Simulation summary

According to PBEsol, Al8As7Sb (Pm) (+1.2% strain applied along the [010] axis) has a hole mass (harmonic mean over directions) of 0.285 m_e, an energy relative to the unstrained cell of 1.060 meV/atom and a uniaxial stress, positive in tension of 1.195 GPa.
At the r2SCAN level, Al6PAs5 (Pm) (-4.5% biaxial strain in the (001) plane) shows a hole mass (harmonic mean over directions) of 0.297 m_e, an energy relative to the unstrained cell of 54.94 meV/atom and a mean in-plane stress, positive in tension of -9.229 GPa.
At the PBE level, magnesium hafnate (MgHfO3) (Cm) (keeping the CdHfO3 lattice) (remark: doubtful) shows a hole mass (harmonic mean over directions) of 1.327 m_e.
At the rSCAN level, MgZn4S3Se2 (R3m) (-2.4% equibiaxial strain in (0001), other strain components zero) shows a hole mass (harmonic mean over directions) of 0.420 m_e.
According to rSCAN, an ultrathin sheet of ZrSn3S8 (+1.2% in-plane biaxial strain) has a hole mass (harmonic mean over directions) of 0.407 m_e.
At the PBEsol level, MgPb2S2Se (Imm2) (remark: doubtful) shows a hole mass (harmonic mean over directions) of 0.262 m_e.
At the r2SCAN level, BST50 (BaSrTi2O6) (Fm-3m) ((001)-plane biaxial strain: +1.5%) (remark: doubtful) shows a hole mass (harmonic mean over directions) of 1.192 m_e.
According to PBEsol+D3(BJ), InGa5P6 (Cm) has a hole mass (harmonic mean over directions) of 0.225 m_e.
According to rev-vdW-DF2, HZO (HfZrO4) (P-4m2) (at 6 GPa) (remark: doubtful) has a hole mass (harmonic mean over directions) of 1.649 m_e.
According to PBEsol, SnSi2N4 (Imma) has a hole mass (harmonic mean over directions) of 0.631 m_e.
According to optB88-vdW, AlBN2 (Amm2) has a hole mass (harmonic mean over directions) of 1.213 m_e.
At the GFN1-xTB (tight binding) level, MoSSe (Cm) ((100)-plane biaxial strain: +1%) (remark: doubtful: it relaxed to a cell whose proportions differ from the given one's by over 8%) shows a hole mass (harmonic mean over directions) of 1.250 m_e, an energy relative to the unstrained cell of 1.980 meV/atom and a mean in-plane stress, positive in tension of 1.637 GPa.
At the LDA level, tin disulfide (SnS2) (Fd-3m) (remark: doubtful) shows a hole mass (harmonic mean over directions) of 0.974 m_e.
According to LDA, Sr2ZrSnO6 (Amm2) (remark: doubtful) has a hole mass (harmonic mean over directions) of 1.341 m_e.
According to PBE, zinc metastannate (ZnSnO3) (C2/m) (remark: doubtful: the differences between the cells may be largely numerical noise or rounding) has a hole mass (harmonic mean over directions) of 3.040 m_e.
At the GLLB-SC level, Cs2Al2SO3 (R-3m) ((0001)-plane biaxial strain: +1.5%) shows a hole mass (harmonic mean over directions) of 2.179 m_e.
According to GLLB-SC, an ultrathin sheet of In2TeSe has a hole mass (harmonic mean over directions) of 0.252 m_e.
At the mBJ level, orthorhombic magnesium silicon nitride ((001)-plane biaxial strain: -0.8%) shows a hole mass (harmonic mean over directions) of 1.721 m_e.
At the PBEsol level, iron arsenic sulfide (FeAsS) (P2_1/c) ((001)-plane biaxial strain: -2.25%) (remark: doubtful) shows a hole mass (harmonic mean over directions) of 1.477 m_e and an energy relative to the unstrained cell of 19.45 meV/atom.
According to LDA+U, Bi2FeAlO6 (R3) (+2% strain applied along the [0001] axis) has a hole mass (harmonic mean over directions) of 2.073 m_e and a largest spin moment on one atom of 4.191 μB.
At the PBE+D3(BJ) level, MgZnCl4 (P2/m) (remark: doubtful) shows a hole mass (harmonic mean over directions) of 2.872 m_e.
At the PBE level, Mg2Zn3O5 (Cm) (remark: doubtful) shows a hole mass (harmonic mean over directions) of 0.727 m_e.
According to revPBE+D3(BJ), AgLi6BiO6 (R-3m) has a hole mass (harmonic mean over directions) of 1.782 m_e.
According to PBE, sodium hydroxide (NaOH) (Pbcm) ((010)-plane biaxial strain: +1.5%) (remark: doubtful) has a hole mass (harmonic mean over directions) of 1.408 m_e.
According to PBEsol, Cs2LiGaH4F2 (C2/m) (remark: doubtful) has a hole mass (harmonic mean over directions) of 0.911 m_e.
According to LDA, antimony selenide (Sb2Se3) (Pnma) ((100)-plane biaxial strain: +1%) has a hole mass (harmonic mean over directions) of 0.384 m_e, an energy relative to the unstrained cell of 1.315 meV/atom and a mean in-plane stress, positive in tension of 0.794 GPa.
At the r2SCAN level, zinc selenide (ZnSe) (P6_3mc) shows a hole mass (harmonic mean over directions) of 0.302 m_e. Experimentally, ZnSe (zincblende, F-43m) has a hole mass of 0.6 m_e (300 K).
According to WC, Pb2HfTiO6 (P4mm) has a hole mass (harmonic mean over directions) of 0.531 m_e.
According to PBE, Ge3Si3N8 (R3) ((0001)-plane biaxial strain: +1%) (remark: doubtful) has a hole mass (harmonic mean over directions) of 1.423 m_e and an energy relative to the unstrained cell of 3.191 meV/atom.
At the PBE+D3(BJ) level, antimony sulfobromide (SbSBr) (Pnma) ((010)-plane biaxial strain: +2%) shows a hole mass (harmonic mean over directions) of 0.814 m_e, an energy relative to the unstrained cell of 2.290 meV/atom and a mean in-plane stress, positive in tension of 0.722 GPa.
According to PBEsol, Ga5Al3N8 (P3m1) (+0.5% strain applied along the [1-100] axis) has a hole mass (harmonic mean over directions) of 0.680 m_e, an energy relative to the unstrained cell of 0.239 meV/atom and a uniaxial stress, positive in tension of 1.498 GPa.
According to r²SCAN+rVV10, ZnSn3O4 (P4mm) (at 4.5 GPa) has a hole mass (harmonic mean over directions) of 1.000 m_e.